Task: estimate the HSE06 result for a (100)-oriented surface of YWN3 (yttrium tungsten nitride) in Ama2 (film 7.5 angstroms in thickness).
Answer: calculated Eg (direct) 3.447 eV

Q: What does HSE06 give for neutral C on the Si site (C_{Si}) (site 3 of 3) in ZrSi2C3 in Pmm2 (24-atom simulation cell)?
A: The calculated maximum gap around the Fermi energy is 0.484 eV and the calculated energy separation between the highest filled and lowest empty states is 0.484 eV.

Q: What does PBEsol give for a neutral vacant Au site (Va_{Au}) (site 1 of 4) in intermetallic Mg2Au9Zn in P4/mmm (24-atom simulation cell)?
A: The density of states N(E) averaged over approximately EF ± 0.4 eV is 0.279 states/eV per atom.

Task: estimate the MACE-MPA-0 (machine-learned potential) result for Ti2Fe3Pt4 in C2/m.
Answer: cell volume per atom 14.5 Å^3/atom

Task: estimate the HSE06 result for a (110)-oriented film of Cs2CrF6 (cesium chromium fluoride) (approx. thickness 13 Å, H instead of the outermost F).
Answer: magnetic moment 0.22 μB/atom

In experiments on CoSi2 (Fm-3m), the Young's modulus is 160 GPa, the C11 is 225 GPa (single crystal, 298 K, ultrasonic), the C12 is 138 GPa (single crystal, 298 K, ultrasonic) and the C44 is 84 GPa (single crystal, 298 K, ultrasonic).
Q: What does LDA give for fluorite-type CoSi2 in Fm-3m?
A: The density of states N(E) averaged over approximately EF ± 0.4 eV is 0.310 states/eV per atom, the G_VRH is 84.92 GPa, the Hill-averaged Young's modulus is 223.4 GPa, the elastic tensor component C11 is 285.5 GPa, the elastic tensor component C12 is 160.0 GPa and the elastic tensor component C44 is 104.0 GPa.

Task: estimate the r²SCAN+rVV10 result for a Pt atom occupying a Co lattice site (Pt_{Co}) (next to 1 Co, 2 Fe, 7 Ni and 2 Pd) in intermetallic Fe3Co3PdNi9 in Pm (1-in-6 replacement).
Answer: density of states N(E) averaged over approximately EF ± 0.4 eV 0.798 states/eV per atom, spin polarization P close to the Fermi level -66.30 %, total spin moment per cell 41.01 μ_B and maximum local spin moment 3.145 μ_B

Q: What does PBEsol give for a (100)-oriented surface of Na2TlNbO4 (sodium thallium niobium oxide) in I-42m (film 8.8 angstroms in thickness)?
A: The E_vac − E_CBM is 3.60 eV.

Q: What does PBEsol give for a neutral vacant Si site (Va_{Si}) in CaGa2SiN4 in I-42m (32-atom simulation cell) (remark: doubtful: the moment doesn't fit the electron count, so bands are partly filled on this k-mesh)?
A: The total spin moment per cell is 3.164 μ_B and the maximum local spin moment is 0.526 μ_B.

Task: estimate the vdW-DF2 result for WMoRhCo5 in Amm2.
Answer: density of states N(E) averaged over approximately EF ± 0.4 eV 0.860 states/eV per atom, spin polarization P close to the Fermi level -2.28 % and maximum local spin moment 0.428 μ_B

Q: What does HISS give for intermetallic ZrTiCoPd(110) in P4mm (film 4.2 angstroms in thickness) (remark: doubtful: it includes the strain energy of another functional's geometry)?
A: The surface energy γ is 1.74 J/m2.

Task: estimate the HSE06 result for the (001) surface of YCoAl2 in Cmcm (10.5 Å film) (remark: doubtful: it includes the strain energy of another functional's geometry).
Answer: surface energy γ 1.66 J/m2

Q: What does HSE06 give for intermetallic RhCoRu2Ni2 in Cm (remark: doubtful: it includes the strain energy of another functional's geometry)?
A: The formation energy from the elements is 0.06 eV/atom.

Task: estimate the HSE06 result for W substituting for Ni in NiSi2 in Fm-3m (1 in 16) (remark: doubtful).
Answer: density of states N(E) averaged over approximately EF ± 0.4 eV 0.219 states/eV per atom

Task: estimate the HSE06 result for a (10-10)-oriented surface of Nb10Ge7 (niobium germanide) in P-31m (film 13.4 angstroms in thickness).
Answer: density of states N(E) averaged over approximately EF ± 0.2 eV 0.477 states/eV per atom

Task: estimate the r²SCAN+D4 result for trigonal potassium hexahydridosilicate(11-20) (film 10.6 angstroms in thickness).
Answer: E_vac − E_CBM 1.96 eV